Computed values

formula	space group	system	method	result
TaNbN₂	P6̄m2	(112̄0) surface plane, 5.8 Å thick	DFT (LDA)	specific surface energy 3.47 J/m²
Lu₂O₃	P3̄m1	(0001) surface plane, 5.6 Å thick	DFT-r2SCAN	valence band maximum below the vacuum level 6.99 eV